Simulation summary

Within DLPNO-CCSD(T)/CBS//B3LYP-D4 plus ωB97M-V/SMD solvation, the cleavage of the Si–Sn bond by aqueous OH⁻ in the SiH2(OH)-SnH3 cluster model of SiGeSn (3 extra explicit H2O, [etchant] = 1 M, associative pathway) (remark: this method missed its lab check; the change with temperature is unreliable) is found to have a log10 of the pseudo-first-order Eyring rate constant per bond in s⁻¹ at 80 °C and 1 mol/L etchant of 3.7.

B–O bond breaking by HF2⁻(aq) in the BF2-OSi(OH)3 cluster model of borosilicate glass (3 extra explicit H2O, [etchant] = 1 M, associative pathway) was studied in ωB97M-V/C-PCM//B3LYP-D4 (remark: this method missed its lab check; the change with temperature is unreliable; rough, as its top isn't a saddle; a lower path may exist), where its log10 of the pseudo-first-order Eyring rate constant per bond in s⁻¹ at 80 °C and 1 mol/L etchant equals -3.6.

Within ωB97M-V/C-PCM//B3LYP-D4, the aqueous cleavage of the Si-Si bond of SiH3-SiH3 (a cluster model of silicon) by water (helped by NH3) (3 extra explicit H2O, [etchant] = 1 M, associative pathway) (remark: this method missed its lab check; the change with temperature is unreliable) is found to have a log10 of the pseudo-first-order Eyring rate constant per bond in s⁻¹ at 80 °C and 1 mol/L etchant of -0.9.

Within PBE0-D3(BJ)/SMD//B3LYP-D4, the reaction of H3O⁺(aq) with the Ta2O5 model cluster TaO(OH)2-OTaO(OH)2 that hydrolyzes the Ta–O bond (hydrolytic pathway, 1 M etchant, 2 added explicit waters) (remark: this method missed its lab check; the change with temperature is unreliable; the metal has fewer neighbors than in many solids, so may react far more easily than its film; the metal may hold too few waters; ωB97M-V's barriers on metals are below measured ones; forms with a further bridge, which can be much lower, were left out) is found to have a log10 of the pseudo-first-order Eyring rate constant per bond in s⁻¹ at 80 °C and 1 mol/L etchant of 3.6 and a log10 of the pseudo-first-order Eyring rate constant per bond in s⁻¹ at 160 °C and 1 mol/L etchant of 5.1.

SiH2F-H oxidation at the Si-H bond (oxidant: H2O2, solvent: water) (1 M etchant, +3 explicit H2O, multi-step oxidation) was studied in DLPNO-CCSD(T)/CBS//B3LYP-D4 plus ωB97M-V/SMD solvation (remark: this method missed its lab check; the change with temperature is unreliable), where its log10 of the pseudo-first-order Eyring rate constant per bond in s⁻¹ at 80 °C and 1 mol/L etchant equals -4.1.

Within ωB97M-V/C-PCM//B3LYP-D4, the aqueous cleavage of the Si-H bond of Si(OSiH3)3-H (a cluster model of silicon's native oxide) by HF2⁻ with NH4⁺ (reactants plus 3 explicit H2O, preformed etchant complex conc. 1 M, associative mechanism) (remark: this method missed its lab check; the change with temperature is unreliable) is found to have a log10(k_Eyring/s⁻¹) per bond at 80 °C with 1 mol/L pre-associated etchant of -1.2.

Within r2SCAN-D4/SMD//B3LYP-D4, the rupture of the Si–F bond in SiH3-F by hydrolysis in aqueous medium with HF as promoter (3 extra explicit H2O, [etchant] = 1 M, associative pathway) (remark: this method missed its lab check; the change with temperature is unreliable) is found to have a log10 of the pseudo-first-order Eyring rate constant per bond in s⁻¹ at 80 °C and 1 mol/L etchant of 3.1.

H3PO4-assisted hydrolysis of the Si–N bond in the SiCN cluster model Si(CH3)2(NH2)-NHSiH3 in aqueous solution (3 extra explicit H2O, [etchant] = 1 M, associative pathway) was studied in ωB97M-V/C-PCM//B3LYP-D4 (remark: this method missed its lab check; the change with temperature is unreliable; ωB97M-V's Si-N barriers are far below those from measured etch rates), where its log10 of the pseudo-first-order Eyring rate constant per bond in s⁻¹ at 80 °C and 1 mol/L etchant equals 4.8 and its log10 of the pseudo-first-order Eyring rate constant per bond in s⁻¹ at 160 °C and 1 mol/L etchant equals 4.3.

Within DLPNO-CCSD(T)/CBS//B3LYP-D4 plus ωB97M-V/SMD solvation, the aqueous oxidation of the Si-H bond of Si(SiH3)2F-H (a cluster model of silicon) by H2O2 with HF (3 further explicit waters, etchant at 1 mol/L, its parts already together, one-step oxidation) (remark: this method missed its lab check; the change with temperature is unreliable) is found to have a log10(k_Eyring/s⁻¹) per bond at 80 °C with 1 mol/L pre-associated etchant of -4.4.

Within PBE0-D3(BJ)/SMD//B3LYP-D4, the reaction of H3O⁺(aq) with the GaAs model cluster Ga(OH)2(H2O)-AsH2 that hydrolyzes the Ga–As bond (hydrolytic pathway, 1 M etchant, 4 added explicit waters) (remark: this method missed its lab check; the change with temperature is unreliable; the metal has fewer neighbors than in many solids, so may react far more easily than its film; the metal may hold too few waters; ωB97M-V's barriers on metals are below measured ones) is found to have a log10 of the pseudo-first-order Eyring rate constant per bond in s⁻¹ at 80 °C and 1 mol/L etchant of 3.0 and a log10 of the pseudo-first-order Eyring rate constant per bond in s⁻¹ at 160 °C and 1 mol/L etchant of 4.7.

Within r2SCAN-D4/SMD//B3LYP-D4, aqueous-phase Si–C bond cleavage by H2O in a SiF3-CH3 cluster model of low-k organosilicate glass (associative pathway in pure water, 2 extra explicit H2O) (remark: this method missed its lab check; the change with temperature is unreliable) is found to have a log10 of the Eyring rate constant per bond (s⁻¹) in pure water at 80 °C of -8.6 and a log10 of the Eyring rate constant per bond (s⁻¹) in pure water at 160 °C of -6.4.

Within LC-ωPBE-D3(BJ)/SMD//B3LYP-D4, the aqueous cleavage of the Si-O bond of Si(OSiH3)2(CH3)-OSiH3 (a cluster model of a low-k organosilicate) by water (helped by F⁻) (3 further explicit waters, etchant at 1 mol/L, associative path) (remark: this method missed its lab check; the change with temperature is unreliable) is found to have a log10 of the pseudo-first-order Eyring rate constant per bond in s⁻¹ at 80 °C and 1 mol/L etchant of -5.1.

Within ωB97M-V/C-PCM//B3LYP-D4, the wet-etch reaction in which aqueous NH2O⁻ breaks the Si-Si bond of silicon modeled as a SiH2(SiH3)-SiH3 cluster (3 extra explicit H2O, [etchant] = 1 M, associative pathway) (remark: this method missed its lab check; the change with temperature is unreliable) is found to have a log10 of the pseudo-first-order Eyring rate constant per bond in s⁻¹ at 80 °C and 1 mol/L etchant of 3.4.

the wet-etch step in which HF in water breaks the Ge-O bond of the GeO2 cluster model Ge(OH)2F-OGe(OH)3 (3 extra explicit H2O, [etchant] = 1 M, associative pathway) was studied in ωB97M-V/C-PCM//B3LYP-D4 (remark: this method missed its lab check; the change with temperature is unreliable), where its log10 of the pseudo-first-order Eyring rate constant per bond in s⁻¹ at 80 °C and 1 mol/L etchant equals 8.0.

Within PBE0-D3(BJ)/SMD//B3LYP-D4, the aqueous cleavage of the Sn-O bond of Sn(CH3)(OH)2-OSn(OH)2CH3 (a cluster model of a tin-oxo resist) by acetic acid (with 3 extra explicit water molecules and 1 M etchant, route where the new group first attaches to the metal) (remark: this method missed its lab check; the change with temperature is unreliable; rough, as its top isn't a saddle; the metal has fewer neighbors than in many solids, so may react far more easily than its film; the metal may hold too few waters; ωB97M-V's barriers on metals are below measured ones; forms with a further bridge, which can be much lower, were left out) is found to have a log10 of the pseudo-first-order Eyring rate constant per bond in s⁻¹ at 80 °C and 1 mol/L etchant of 9.7.

In-Sb bond oxidation in an aqueous medium with H2O2 as the oxidizing agent (InSb represented by an InCl2(H2O)-SbH2 cluster) (1 M etchant, +3 explicit H2O, multi-step oxidation) was studied in PBE0-D3(BJ)/SMD//B3LYP-D4 (remark: this method missed its lab check; the change with temperature is unreliable; B3LYP-D4 and ωB97M-V disagree, so the saddle may be misplaced; the metal has fewer neighbors than in many solids, so may react far more easily than its film; the metal may hold too few waters; ωB97M-V's barriers on metals are below measured ones), where its log10 of the pseudo-first-order Eyring rate constant per bond in s⁻¹ at 80 °C and 1 mol/L etchant equals -2.3.

Within PBE0-D3(BJ)/SMD//B3LYP-D4, Si–N bond rupture upon H2SO4 attack on the silicon nitride model compound SiF3-N(SiH3)2 in aqueous media (reactants plus 3 explicit H2O, preformed etchant complex conc. 1 M, associative mechanism) (remark: this method missed its lab check; the change with temperature is unreliable; ωB97M-V's Si-N barriers are far below those from measured etch rates) is found to have a log10(k_Eyring/s⁻¹) per bond at 80 °C with 1 mol/L pre-associated etchant of 3.4 and a log10(k_Eyring/s⁻¹) per bond at 160 °C with 1 mol/L pre-associated etchant of 3.0.

the aqueous cleavage of the Si-O bond of SiF3-OAs(OH)2 (a cluster model of arsenic-doped oxide) by water (helped by H3PO4) (3 extra explicit H2O, [etchant] = 1 M, associative pathway) was studied in ωB97M-V/C-PCM//B3LYP-D4 (remark: this method missed its lab check; the change with temperature is unreliable), where its log10 of the pseudo-first-order Eyring rate constant per bond in s⁻¹ at 80 °C and 1 mol/L etchant equals 3.7 and its log10 of the pseudo-first-order Eyring rate constant per bond in s⁻¹ at 160 °C and 1 mol/L etchant equals 3.2.

Within r2SCAN-D4/SMD//B3LYP-D4, the aqueous cleavage of the In-O bond of InF2(H2O)-OIn(OH)2(H2O) (a cluster model of In2O3) by HCl (3 further explicit waters, etchant at 1 mol/L, its parts already together, a path on which the metal first binds the new group) (remark: this method missed its lab check; the change with temperature is unreliable; the metal has fewer neighbors than in many solids, so may react far more easily than its film; the metal may hold too few waters; ωB97M-V's barriers on metals are below measured ones; forms with a further bridge, which can be much lower, were left out) is found to have a log10(k_Eyring/s⁻¹) per bond at 80 °C with 1 mol/L pre-associated etchant of 5.7.

the aqueous cleavage of the Si-N bond of Si(NH2)2(OH)-NHSiH3 (a cluster model of silicon nitride) by HF with H3PO4 (3 further explicit waters, etchant at 1 mol/L, its parts already together, associative path) was studied in r2SCAN-D4/SMD//B3LYP-D4 (remark: this method missed its lab check; the change with temperature is unreliable; the vibrations don't confirm a saddle; probably overstates the barrier, as another protonated group would leave first; ωB97M-V's Si-N barriers are far below those from measured etch rates), where its log10(k_Eyring/s⁻¹) per bond at 80 °C with 1 mol/L pre-associated etchant equals 3.4 and its log10(k_Eyring/s⁻¹) per bond at 160 °C with 1 mol/L pre-associated etchant equals 5.2.

the wet-etch step in which H3PO4 in water breaks the Si-O bond of the SiO2 cluster model SiF3-OSi(OH)F2 (3 extra explicit H2O, [etchant] = 1 M, associative pathway) was studied in PBE0-D3(BJ)/SMD//B3LYP-D4 (remark: this method missed its lab check; the change with temperature is unreliable), where its log10 of the pseudo-first-order Eyring rate constant per bond in s⁻¹ at 80 °C and 1 mol/L etchant equals 4.9 and its log10 of the pseudo-first-order Eyring rate constant per bond in s⁻¹ at 160 °C and 1 mol/L etchant equals 4.5.

the aqueous cleavage of the Si-H bond of Si(OSiH3)3-H (a cluster model of silicon's native oxide) by F⁻ with NH4⁺ (reactants plus 3 explicit H2O, preformed etchant complex conc. 1 M, associative mechanism) was studied in r2SCAN-D4/SMD//B3LYP-D4 (remark: this method missed its lab check; the change with temperature is unreliable; B3LYP-D4 and ωB97M-V disagree, so the saddle may be misplaced), where its log10(k_Eyring/s⁻¹) per bond at 80 °C with 1 mol/L pre-associated etchant equals 1.9.

Within LC-ωPBE-D3(BJ)/SMD//B3LYP-D4, Si–Si scission by OH⁻(aq) at SiH2-Si in a Si(100) cluster model (edge site, H-terminated Si10 cage) (3 extra explicit H2O, [etchant] = 1 M, associative pathway) (remark: this method missed its lab check; the change with temperature is unreliable) is found to have a log10 of the pseudo-first-order Eyring rate constant per bond in s⁻¹ at 80 °C and 1 mol/L etchant of 1.3.

Within ωB97M-V/C-PCM//B3LYP-D4, H3O⁺-assisted In–As bond oxidation by H2O2 in aqueous solution for the In(OH)2(H2O)-AsH2 cluster model of InAs (nonconcerted oxidation, 3 additional explicit H₂O, 1 M preformed etchant complex) (remark: this method missed its lab check; the change with temperature is unreliable; B3LYP-D4 and ωB97M-V disagree, so the saddle may be misplaced; probably too high, as this functional overestimates saddles with a long O-O bond; the metal has fewer neighbors than in many solids, so may react far more easily than its film; the metal may hold too few waters; ωB97M-V's barriers on metals are below measured ones) is found to have a log10(k_Eyring/s⁻¹) per bond at 80 °C with 1 mol/L pre-associated etchant of -8.4.